Task: estimate the PBE0-D3(BJ)/SMD//B3LYP-D4 result for Ti-O bond scission in Ti(OH)3-OSi(OH)3 (Ti silicate cluster model) by H2O2 in water without O-O bond cleavage (3 further explicit waters, etchant at 1 mol/L, a path on which the metal first binds the new group) (remark: this method missed its lab check; the change with temperature is unreliable; the metal has fewer neighbors than in many solids, so may react far more easily than its film; the metal may hold too few waters; ωB97M-V's barriers on metals are below measured ones; forms with a further bridge, which can be much lower, were left out).
Answer: base-10 logarithm of the per-bond Eyring rate in s⁻¹ at 80 °C and an etchant concentration of 1 mol L⁻¹ 6.5